r2SCAN meta-GGA run on ordered Hf0.5Zr0.5O2 (114) (I41/a, #88), terminated by half a layer of O over half a layer of O and HfZr finished: surface energy per unit area = 1.26 J/m^2
r2SCAN meta-GGA run on Eu2In (Pnma), (001) surface, ending in Eu over In finished: surface energy per unit area = 0.69 J/m^2
r²SCAN+rVV10 run on ordered CdTe0.25Se0.5S0.25 (102) (I-42m, #121), terminated by Cd4TeSe2S over Cd4TeSe2S finished: surface energy per unit area = 0.46 J/m^2
r2SCAN meta-GGA run on bismuth selenite (10-1) (P21/c, #14), terminated by O over O and 2 Se finished: surface energy per unit area = 0.25 J/m^2
r2SCAN meta-GGA run on beta-beryllia (110), terminated by half a layer of Be2O2 over Be finished: surface energy per unit area = 1.53 J/m^2
r2SCAN meta-GGA run on K2NiF4-type Sr2FeO4 (001), terminated by O over Sr finished: surface energy per unit area = 0.65 J/m^2
r2SCAN meta-GGA run on NaPt3B (P6/mmm), (10-11) surface, ending in half a plane of Na over 3 Pt finished: surface energy per unit area = 1.64 J/m^2
r2SCAN meta-GGA run on Sc6AsS4 (001) (Cmcm, #63), terminated by half a layer of ScAs over Sc finished: surface energy per unit area = 1.11 J/m^2
r²SCAN+rVV10 run on K2OsCOBr5 (100) (Pnma, #62), terminated by O over Br, C and OsBr2 finished: surface energy per unit area = 0.15 J/m^2
r2SCAN meta-GGA run on ordered CaZr0.5Ti0.5N2 (31-1) (P2/m, #10), terminated by Ca2ZrTiN4 over Ca2ZrTiN4 finished: surface energy per unit area = 1.74 J/m^2
r²SCAN+rVV10 run on NbS2Cl2 (C2/m), (010) surface, ending in 2 Cl over Nb finished: surface energy per unit area = 0.42 J/m^2
r2SCAN meta-GGA run on UAu2Al (010) (Pnma, #62), terminated by half a layer of UAl over Au finished: surface energy per unit area = 1.50 J/m^2
r2SCAN meta-GGA run on RuIn3 (111) (P42/mnm, #136), terminated by half a layer of In over In finished: surface energy per unit area = 1.09 J/m^2
r2SCAN meta-GGA run on ordered Sr0.5Ca0.5Ge (010) (Pmc21, #26), terminated by CaGe over SrGe finished: surface energy per unit area = 0.87 J/m^2
r2SCAN meta-GGA run on Ti2O(PO4)2 (P-1), (101) surface, ending in O over O, P, 2 O, OP and 2 O finished: surface energy per unit area = 0.64 J/m^2
r2SCAN meta-GGA run on lithium perrhenate (001) (P-1, #2), terminated by 3 O over Li finished: surface energy per unit area = 0.17 J/m^2
r²SCAN+rVV10 run on BaCdSbF (101) (P4/nmm, #129), terminated by Ba over CdF finished: surface energy per unit area = 0.66 J/m^2
r2SCAN meta-GGA run on cesium dinitramide (010) (Pca21, #29), terminated by Cs over O, O and N finished: surface energy per unit area = 0.16 J/m^2
r²SCAN+rVV10 run on CuP15 (001) (P-1, #2), terminated by P over 2 P finished: surface energy per unit area = 0.21 J/m^2
r2SCAN meta-GGA run on MnAlSi (110) (I4mm, #107), terminated by MnAlSi over MnAlSi finished: surface energy per unit area = 2.15 J/m^2
r2SCAN meta-GGA run on cubic BaTiO3 (Pm-3m), (110) surface, ending in half a plane of O over BaTiO finished: surface energy per unit area = 1.11 J/m^2
r2SCAN meta-GGA run on Ag2BeSiS4 (110) (I-4, #82), terminated by half a layer of AgBe over S finished: surface energy per unit area = 0.68 J/m^2
r²SCAN+rVV10 run on Mg5TeSe4 (I-4m2), (1110) surface, ending in Mg5TeSe4 over Mg5TeSe4 finished: surface energy per unit area = 0.58 J/m^2
r²SCAN+rVV10 run on C11H18CdO10 (100) (P-1, #2), terminated by O over H (out of CH2O), O, CH (out of CH2O), HO (out of CH2O), CHO (out of CH2O) and H finished: surface energy per unit area = 0.32 J/m^2
r²SCAN+rVV10 run on SrCl2·2H2O (C2/c), (100) surface, ending in H over Cl finished: surface energy per unit area = 0.31 J/m^2
r2SCAN meta-GGA run on Cu3PSe2S2 (010) (Pmn21, #31), terminated by Cu2S2 over CuPSe finished: surface energy per unit area = 0.30 J/m^2
r2SCAN meta-GGA run on NiAs-type platinum monobismuthide (10-10) (P63/mmc, #194), terminated by Bi over 2 Pt finished: surface energy per unit area = 0.64 J/m^2
r2SCAN meta-GGA run on KZn(BH4)Cl2 (P21/m), (10-1) surface, ending in Cl over H and ZnBH2 finished: surface energy per unit area = 0.12 J/m^2
r2SCAN meta-GGA run on MoNi3 (Pmmn), (001) surface, ending in 2 Ni over MoNi finished: surface energy per unit area = 2.39 J/m^2
r2SCAN meta-GGA run on Ba2Cu3O4Cl2 (101) (I4/mmm, #139), terminated by half a layer of Cu over Ba finished: surface energy per unit area = 0.86 J/m^2
r²SCAN+rVV10 run on Ba2ZnS3 (Pnma), (001) surface, ending in Ba over S finished: surface energy per unit area = 0.74 J/m^2
r2SCAN meta-GGA run on calcium peroxide (111) (C2/c, #15), terminated by O over Ca, O and O finished: surface energy per unit area = 0.79 J/m^2